- monoclinic AuCsSb [C2/m]: HSE06 with spin-orbit coupling calculated bandgap energy 0.24 eV
- trigonal Cu₃CsO₂ [P3̄m1]: HSE06 hybrid DFT calculated bandgap energy 2.74 eV
- tetragonal RaRb₂SiS₄ [I4̄2m]: HSE06 hybrid DFT calculated bandgap energy 3.82 eV
- hexagonal lithium telluride [P6₃/mmc], start: r²SCAN: GW (G0W0 from r²SCAN) calculated bandgap energy 3.73 eV